Simulation summary

- amorphous Ga-Zn oxide (Ga:Zn = 2:1), O atom (of a hydroxyl; neighbours Ga at 1.87 Å (which has 5 O), Ga at 1.98 Å (5 O); H at 0.980 Å; 0.98 Å from the defect) at interstitial H (charge +1; as a hydroxyl; nearest metals Ga at 2.4 Å, Zn at 2.5 Å, Ga at 2.6 Å, Ga at 3.0 Å and Ga at 3.1 Å): LAK with a full core hole on r2SCAN geometries (remark: such values missed their lab check; a learned potential made the glass) change in oxygen K-edge X-ray absorption onset energy from that of the same atom without the defect 1.89 eV, O K-edge absorption centroid shift relative to the same atom without the defect 1.02 eV
- a-In–Ga–Zn–O with cation ratio In:Ga:Zn = 3:2:1, O atom (of a hydroxyl; neighbours Ga at 1.97 Å (which has 5 O), In at 2.22 Å (6 O), In at 2.47 Å (6 O); H at 0.975 Å; 0.97 Å from the defect) at interstitial H (charge +1; as a hydroxyl; nearest metals Ga at 2.4 Å, In at 2.6 Å, Ga at 2.7 Å, Ga at 2.7 Å and In at 3.2 Å): r2SCAN with half a core hole (remark: such values missed their lab check; a learned potential made the glass) change in oxygen K-edge X-ray absorption onset energy from that of the same atom without the defect 2.40 eV, O K-edge absorption centroid shift relative to the same atom without the defect 1.39 eV
- amorphous indium gallium oxide with an atomic In:Ga ratio of 3:1, O atom (neighbours In at 2.14 Å (which has 4 O), In at 2.21 Å (6 O), In at 2.27 Å (5 O), In at 2.27 Å (6 O); 2.16 Å from the defect) at an O vacancy (charge +2; the missing O was bonded to 3 In and 1 Ga; nearest metals In at 2.1 Å, In at 2.2 Å, In at 2.6 Å, Ga at 2.6 Å and In at 3.6 Å): r2SCAN with a full core hole (remark: such values missed their lab check; a learned potential made the glass) change in oxygen K-edge X-ray absorption onset energy from that of the same atom without the defect -0.15 eV, O K-edge absorption centroid shift relative to the same atom without the defect -0.48 eV
- a-In–Ga–Zn–O with cation ratio In:Ga:Zn = 1:3:6, O atom (neighbours Zn at 1.95 Å (which has 4 O), Ga at 1.96 Å (3 O), Zn at 1.98 Å (4 O), In at 2.21 Å (5 O); 3.21 Å from the defect) at an O vacancy (charge 0; the missing O was bonded to 1 Ga and 2 Zn; nearest metals Zn at 1.3 Å, Ga at 1.6 Å, Ga at 2.8 Å, Zn at 2.9 Å and Zn at 3.4 Å): r2SCAN with half a core hole (remark: such values missed their lab check; a learned potential made the glass) change in oxygen K-edge X-ray absorption onset energy from that of the same atom without the defect 0.15 eV, O K-edge absorption centroid shift relative to the same atom without the defect -0.19 eV
- low-density non-crystalline InGaZnO4 (mass density 5.24 g/cm³), O atom (neighbours Ga at 1.85 Å (which has 4 O), Ga at 1.93 Å (5 O), Zn at 2.12 Å (4 O), In at 2.25 Å (6 O); 3.6 Å from the defect) at an O vacancy (charge 0; the missing O was bonded to 2 In and 1 Ga; nearest metals In at 1.7 Å, In at 1.8 Å, Ga at 2.2 Å, Ga at 2.9 Å and In at 3.4 Å): LAK with a full core hole on r2SCAN geometries (remark: such values missed their lab check; a learned potential made the glass) change in oxygen K-edge X-ray absorption onset energy from that of the same atom without the defect -0.25 eV, O K-edge absorption centroid shift relative to the same atom without the defect 0.37 eV
- amorphous indium gallium oxide with an atomic In:Ga ratio of 1:2, O atom (neighbours Ga at 1.85 Å (which has 4 O), Ga at 1.90 Å (3 O), Ga at 1.93 Å (4 O); 2.2 Å from the defect) at an O vacancy (charge 0; the missing O was bonded to 4 Ga; nearest metals Ga at 1.8 Å, Ga at 2.1 Å, Ga at 2.3 Å, Ga at 2.3 Å and Ga at 3.2 Å): r2SCAN with half a core hole (remark: such values missed their lab check; a learned potential made the glass) change in oxygen K-edge X-ray absorption onset energy from that of the same atom without the defect -0.40 eV, O K-edge absorption centroid shift relative to the same atom without the defect -0.19 eV
- a-In–Ga–Zn–O with cation ratio In:Ga:Zn = 2:3:1, O atom (of a hydroxyl; neighbours In at 2.09 Å (which has 6 O), Ga at 2.15 Å (5 O), In at 2.29 Å (6 O); H at 0.978 Å; 0.98 Å from the defect) at interstitial H (charge +1; as a hydroxyl; nearest metals Ga at 2.5 Å, In at 2.6 Å, Ga at 2.7 Å, In at 2.9 Å and Ga at 2.9 Å): r2SCAN with half a core hole (remark: such values missed their lab check; a learned potential made the glass) change in oxygen K-edge X-ray absorption onset energy from that of the same atom without the defect 1.60 eV, O K-edge absorption centroid shift relative to the same atom without the defect 1.54 eV
- amorphous Ga-Zn oxide (Ga:Zn = 5:1), O atom (neighbours Ga at 1.86 Å (which has 4 O), Ga at 1.87 Å (4 O), Zn at 1.97 Å (4 O); 2.23 Å from the defect) at an O vacancy (charge +2; the missing O was bonded to 2 Ga and 1 Zn; nearest metals Ga at 2.0 Å, Zn at 2.4 Å, Ga at 2.9 Å, Ga at 3.0 Å and Ga at 3.1 Å): r2SCAN with half a core hole (remark: such values missed their lab check; a learned potential made the glass; includes a lasting rearrangement of the glass) change in oxygen K-edge X-ray absorption onset energy from that of the same atom without the defect 0.25 eV, O K-edge absorption centroid shift relative to the same atom without the defect -0.05 eV